DFT results

Nb2WAl3 in No. 166 by r2SCAN meta-GGA => average volume per atom 16.2 Å3/atom
Hf3GeSn2 in No. 156 by r2SCAN meta-GGA => average volume per atom 25.0 Å3/atom
MgHg3Se2Te2 in P3m1, at 8 GPa by HSE06 hybrid DFT => average volume per atom 27.9 Å3/atom
Cd3HgSeS2Te in No. 8 by r2SCAN meta-GGA => average volume per atom 28.6 Å3/atom
SrGaB2O6 in No. 148, (0001)-plane biaxial strain: +1% by DFT (PBEsol) => average volume per atom 11.3 Å3/atom
SiGe in Imm2, -0.8% biaxial strain in the (001) plane by PET-OMat-S (machine-learned potential) => average volume per atom 22.9 Å3/atom
TaSnSSe3 in No. 156 by r2SCAN+D3(BJ) => average volume per atom 23.0 Å3/atom
MgHgSi2As4 in No. 82 by optB88-vdW => average volume per atom 24.9 Å3/atom